Computed values

Crystal, Case, Theory, Remark, Result
the reaction AlH(MeCp)* → AlH* + (MeCp)* on Al-terminated D023-ZrAl3(110), -, optB88-vdW//rev-vdW-DF2, the same calculation in rev-vdW-DF2 missed its lab check, transition-state energy relative to the adsorbed reactant 0.53 eV
CH₃OH* dissociation into CH₃* and OH* on F-precovered Ir(211) (12.8 F/nm²), lateral cell area: 1.09 nm², rev-vdW-DF2, "this method missed its lab check on clean surfaces' barriers; the barrier may be far too high, as the path may not begin at the reactant's lowest pose", transition-state energy relative to the adsorbed reactant 1.87 eV; ΔETS relative to the clean surface (gas-phase reference for both) -0.34 eV
the reaction Rh(CH2CHCH2)2(CH2CHCH)* → Rh(CH2CHCH2)2* + CH2CHCH* on Rh(100), -, optB88-vdW//rev-vdW-DF2, the same calculation in rev-vdW-DF2 missed its lab check; a bond is so stretched that an adsorbate may be little more than its pieces; the path may not begin at the reactant's pose, transition-state energy relative to the adsorbed reactant 0.17 eV
formation of HCOO* and H* from HCOOH* on the Mo(110) slab with Cp preadsorbed at a surface density of 2.3 nm⁻², lateral cell area: 1.75 nm², rev-vdW-DF2, this method missed its lab check on clean surfaces' barriers, transition-state energy relative to the adsorbed reactant 0.51 eV
"loss of one H atom from adsorbed HCHO to the surface, forming HCO* and H*, on Al-terminated NiAl(100)", -, RPBE//rev-vdW-DF2, -, transition-state energy relative to the adsorbed reactant 0.76 eV; ETS − E(gas-phase reactant) -1.29 eV
the reaction SiFI* → SiF* + I* on Co/Si-terminated CoSi2(110), -, rev-vdW-DF2, this method missed its lab check, transition-state energy relative to the adsorbed reactant 0.24 eV
reaction SiHCl3* → SiCl3* + H* on Si-terminated PtSi(011) (axes b < a < c) precovered with 3.8 CH2CHCH2 per nm², lateral cell area: 1.58 nm², r²SCAN+rVV10//rev-vdW-DF2, "the same calculation in rev-vdW-DF2 missed its lab check on clean surfaces' barriers; the barrier may be too high, as the path starts above the reactants' lowest state", transition-state energy relative to the adsorbed reactant 1.09 eV; ETS − E(gas-phase reactant) 0.62 eV
reaction Ti(CH3)2Cp2* → Ti(CH2)(CH3)Cp2* + H* on N/Ti-terminated TiN(100), -, rev-vdW-DF2, this method missed its lab check, transition-state energy relative to the adsorbed reactant 1.20 eV; ETS − E(gas-phase reactant) 0.32 eV
decomposition CHCHCH* → C₂H₂* + CH* on Si/Ti-terminated C54-structured TiSi₂(131) (axes a < b < c), -, r²SCAN+rVV10//rev-vdW-DF2, the same calculation in rev-vdW-DF2 missed its lab check; a much lower path may exist, transition-state energy relative to the adsorbed reactant 1.32 eV
the reaction SiCl2N(C(CH3)(NCH3))(CH3)* → SiClN(C(CH3)(NCH3))(CH3)* + Cl* on Ni/Si-terminated NiSi(010) (axes b < a < c), -, optB88-vdW//rev-vdW-DF2, the same calculation in rev-vdW-DF2 missed its lab check, transition-state energy relative to the adsorbed reactant 0.13 eV
reaction Ru(CH2CHCHCH2)(PhEt)* → Ru(PhEt)* + CH2CHCHCH2* on Ru(10-15) precovered with 5.9 O per nm², "1.69 nm² cell, PhEt: ethylbenzene", RPBE//rev-vdW-DF2, "the layer rearranges into a higher form than its reference, and a lower one may exist; the search may have missed a lower arrangement of the layer", transition-state energy relative to the adsorbed reactant 0.15 eV; ETS − E(gas-phase reactant) 0.11 eV
fragmentation Ta(CH₃O)(NH₂)(a) → Ta(NH₂)(a) + CH₃O(a) on (101̄1)-oriented ε-TaN with nitrogen termination, -, rev-vdW-DF2, this method missed its lab check, transition-state energy relative to the adsorbed reactant 0.99 eV
reaction Cu(dmap)2* → Cu(CH3N(CH3)CH2C(CH3)O)(dmap)* + H* on Al/Cu-terminated η2-CuAl(001) (axes b < c < a), dmap: 1-dimethylamino-2-propoxide, r²SCAN+rVV10//rev-vdW-DF2, the same calculation in rev-vdW-DF2 missed its lab check; it probably has a faster way to split, transition-state energy relative to the adsorbed reactant 2.11 eV; ETS − E(gas-phase reactant) -3.12 eV
transfer of one fluorine atom from adsorbed Al(N(CH₃)₂)F₂ to the Al/Ru-terminated RuAl(110) surface leaving adsorbed Al(N(CH₃)₂)F, -, RPBE//rev-vdW-DF2, -, transition-state energy relative to the adsorbed reactant 0.70 eV; ETS − E(gas-phase reactant) -0.39 eV
reaction HfCp2(NH)Cl2* → HfCp2(NH)Cl* + Cl* on Hf/N-terminated HfN(100), -, r²SCAN+rVV10//rev-vdW-DF2, the same calculation in rev-vdW-DF2 missed its lab check; the saddle has no imaginary mode on a rigid slab, transition-state energy relative to the adsorbed reactant 0.07 eV
"Al(CH₃)₃(ads) → Al(CH₃)₂(ads) + CH₃(ads) on Al₃Ti(110) (Al termination, Al precoverage 17.1 nm⁻²)", lateral cell area: 1.4 nm², r²SCAN+rVV10//rev-vdW-DF2, the same calculation in rev-vdW-DF2 missed its lab check on clean surfaces' barriers; the surface itself rearranges, "transition-state energy relative to the adsorbed reactant 0.28 eV; Ea of the reverse step, with the products adsorbed apart as the reference 0.49 eV; ETS − E(gas-phase reactant) -0.41 eV"
reaction Al(hfac)I2* → Al(hfac)I* + I* on Al/Cu-terminated θ-CuAl2(101), hfac: hexafluoroacetylacetonate, rev-vdW-DF2, this method missed its lab check, transition-state energy relative to the adsorbed reactant 0.12 eV; ETS − E(gas-phase reactant) -1.76 eV
"loss of SiH₃ from adsorbed SiH₃N(CH₃)₂, giving N(CH₃)₂* and SiH₃*, on Si-terminated NbSi₂(101̄2) already carrying 3.9 CH₃O per nm²", lateral cell area: 1.53 nm², r²SCAN+rVV10//rev-vdW-DF2, "the same calculation in rev-vdW-DF2 missed its lab check on clean surfaces' barriers; an adsorbed state may be short-lived; only an estimate, as no saddle converged; further bonds break past the saddle", transition-state energy relative to the adsorbed reactant 0.02 eV
"loss of one F atom from adsorbed MoF₆ to the surface, forming MoF₅* and F*, on Si-terminated Mo₅Si₃(110)", -, r²SCAN+rVV10//rev-vdW-DF2, the same calculation in rev-vdW-DF2 missed its lab check; the saddle is mainly another motion than the bond's breaking; further bonds break past the saddle, transition-state energy relative to the adsorbed reactant 0.57 eV; ETS − E(gas-phase reactant) -1.68 eV
SiH₃N(CH₃)₂* dissociation into SiH₂N(CH₃)₂* and H* on the Si-terminated (112) surface of tetragonal WSi₂ with 6.4 preadsorbed Br atoms per nm², lateral cell area: 1.24 nm², RPBE//rev-vdW-DF2, "the surface itself rearranges; the layer has a lower arrangement that the search missed; the layer rearranges into a higher form than its reference, and a lower one may exist; DFT didn't follow the whole path; the reactant is unbound in this method, so this means little", transition-state energy relative to the adsorbed reactant 2.35 eV
reaction Pt(CH3)3(Cp)* → Pt(cyclo[CCHCHCHCH])(CH3)3* + H* on Pt(111), -, RPBE//rev-vdW-DF2, "the barrier may be too low, as DFT didn't follow the whole path; the reactant is unbound in this method, so this means little", transition-state energy relative to the adsorbed reactant 0.57 eV
Rh(CH₂CHCH₂)(CO)₂* → Rh(CH₂CHCH₂)(CO)* + CO* on C₂H₅-precovered (4.0 nm⁻²) Al/Rh-terminated RhAl(110), lateral cell area: 1.01 nm², RPBE//rev-vdW-DF2, "the layer rearranges into a higher form than its reference, and a lower one may exist; the reactant is unbound in this method, so this means little", transition-state energy relative to the adsorbed reactant 0.12 eV